compound, case, method, remark, result
pristine (001) facet of m-ZrO2, "surface Zr atom (bonded to 5 O, and to O of the adsorbate; 0.9 Å below the adsorbate-free surface's top heavy atom) beside reacted MeOH (split into CH3O (on Zr) and H (on O)), surface coverage 0.93 nm⁻²", PBEsol ΔSCF on r²SCAN+rVV10 geometries, "its lab check passed, but had no case like this; the surface is metastable, as it has a lower form; other products may be lower; less sure for a transition metal in a compound", XPS chemical shift of Zr 3d5/2 from the substrate component 0.01 eV
the reaction CH2CHCH(CH2)O* → CH2CCH(CH2)O* + H* on Rh(100), -, optB88-vdW//rev-vdW-DF2, the same calculation in rev-vdW-DF2 missed its lab check, transition-state energy relative to the adsorbed reactant 0.91 eV
V_N–H complex near the Si(001)/Si3N4 interface, "d_int = 3.7 Å (in a-Si3N4, from interface #1)", HSE06, one site in one model, "net spin moment of the cell at charge -1 1 Bohr magnetons; H–Si bond length, the shortest bond of the H atom, in charge state -1 1.556 Å; intrinsic atomic orbital (IAO) partial charge of H in charge state -1 -0.21 e; maximum on-site spin moment from Hirshfeld partitioning, on Si, charge state -1 0.21 Bohr magnetons"
product complex of the gas-phase abstraction Sc(Me-amd)3 + OH → Sc(CH3NC(CH3)NCH2)(Me-amd)2 + H2O, "doublet; Me-amd: N,N'-dimethylacetamidinate", ωB97X-D3(BJ), -, interatomic distance R(C-H) for the bond cleaved during the reaction 2.70 Å; Mayer bond order of the C–H bond broken in the reaction 0.03; O–H distance (bond formed in the reaction) 0.97 Å; Mayer bond order of the new O–H bond made by the reaction 0.92